First-principles data

Task: estimate the r2SCAN+rVV10 result for a film of LaSb(100) [Fm-3m] on Ca2SnO4(101) [Pbam] (remark: this method failed a lab check: work of separation).
Answer: ideal work of separation (W_sep) 0.87 J m-2

Task: estimate the r2SCAN+rVV10 with HSE06 band edges result for P42/mnm SnO2(110) on Pmc21 AlGaN2(010) [wurtzite (10-10)].
Answer: VBO (SnO2 − AlGaN2) -1.35 eV and CBO (SnO2 − AlGaN2) -2.88 eV

Task: estimate the r2SCAN+rVV10 result for 1L TiS3 in contact with Pb(111).
Answer: unrelaxed work of adhesion 0.500 J m-2, interlayer spacing at the contact 3.228 Å, WF of the contact 3.810 eV and vacuum level shift on adding the 2D layer 1.131 eV

Task: estimate the r2SCAN+rVV10 result for Fm-3m YSb(100) on P4/nmm SrTiN2(001).
Answer: closest atomic contact across the interface 3.36 Å and interfacial dipole 1.31 eV

Q: What does DFT-r2SCAN give for a largely disordered CaCd/a-ZrO2 stack, interfacial oxygen 2 nm⁻² (remark: a learned potential made the glass)?
A: The vacuum work function of the separated metal slab is 3.362 eV and the unrelaxed W_sep is 3.507 J m-2.

Q: What does r2SCAN+rVV10 give for a film of TaNi3(010) [Pmmn] on LiPd(10-10) [P-6m2]?
A: The ideal work of separation (W_sep) is 3.82 J m-2, the closest atomic contact across the interface is 2.28 Å and the junction contact potential is -0.04 eV.

Q: What does r2SCAN+rVV10 give for F-43m AlAs(100) on P-3m1 MgBe2N2(10-11)?
A: The ideal work of separation (W_sep) is 0.91 J m-2, the closest atomic contact across the interface is 1.90 Å and the interfacial dipole is 2.18 eV.

Q: What does r2SCAN+rVV10 with HSE06 band edges give for a bilayer with HfS2 on top of WS2 (remark: this method failed a lab check: barrier for holes)?
A: The VBO (WS2 − HfS2) is 1.019 eV.

Task: estimate the r2SCAN+rVV10 result for a film of Cu3Au(100) [Pm-3m] on HfO2(010) [Pbca].
Answer: closest atomic contact across the interface 1.98 Å and interfacial dipole 0.58 eV

Task: estimate the a dielectric-dependent hybrid+SOC result for β-Ga2O3/β-In0.25Ga1.75O3 on β-Ga2O3(010) (remark: this method failed a lab check: barrier for holes).
Answer: VBO (β-Ga2O3 − β-In0.25Ga1.75O3) 0.043 eV

Q: What does r2SCAN+rVV10 give for a film of NdHg(100) [Pm-3m] on Cu2ZnSiTe4(001) [I-42m]?
A: The closest atomic contact across the interface is 2.85 Å and the interfacial dipole is -1.66 eV.

Q: What does r2SCAN with HSE06 band edges give for ScRu on AlGaAs2(001) (remark: this method failed its lab check)?
A: The Ec − EF at the interface is 0.74 eV and the EF − Ev at the interface is 1.00 eV.